Task: estimate the r²SCAN result for YSc2MgPt2 (P-3m1).
Answer: electron occupation of the 4d subshell per yttrium atom 2.2, centroid of the occupied Y 4d PDOS (EF = 0) -2.09 eV, electron occupation of the 3d subshell per scandium atom 1.9, centroid of the occupied Sc 3d PDOS (EF = 0) -2.16 eV, electron occupation of the 5d subshell per platinum atom 9.0 and centroid of the occupied Pt 5d PDOS (EF = 0) -3.58 eV

Q: What does r²SCAN give for LaIrGa2Al4 (P4/mmm)?
A: The σ_abs/V for a small spherical nanoparticle in water at λ = 400–700 nm is 16 μm²/μm³ and the σ_abs/V for a small spherical nanoparticle in water at λ = 700–1350 nm is 6.1 μm²/μm³.

Task: estimate the r²SCAN result for Na6TlF12 (R-3).
Answer: effective density of states for holes at room temperature 1.1e+21 per cm³, spacing between the uppermost valence band and the next one of like spin 0.00 eV and magnitude of the VBM offset between spin channels 0.01 eV

Q: What does r²SCAN give for Ti10Ge3Si3 (P-62m)?
A: The average Bader volume per Ti atom is 11.7 Å³, the average Bader volume per Ge atom is 22.3 Å³ and the average Bader volume per Si atom is 22.4 Å³.

Q: What does r2SCAN shifted to the HSE06 gap give for TbAgSe2 (I41md)?
A: The refractive index perpendicular to the c axis at 589 nm is 3.10 and the index of refraction along c at a wavelength of 589 nm is 2.94.

Q: What does r²SCAN give for Rh2NiSb (Pmmn)?
A: The rhodium site moment is 0.17 μ_B and the nickel site moment is 0.66 μ_B.

Q: What does r²SCAN give for HfZr2Au4Sn4 (I-42m)?
A: The dE_g/dP is 8.8 meV/GPa, the calculated band-gap deformation potential dE_g/d ln V is -0.92 eV, the calculated change in the smallest direct energy gap per unit volumetric strain is -1.13 eV and the hydrostatic bulk modulus is 104 GPa.

Task: estimate the r²SCAN result for rocksalt dysprosium monosulfide.
Answer: mean atomic volume 20.8 Å³ per atom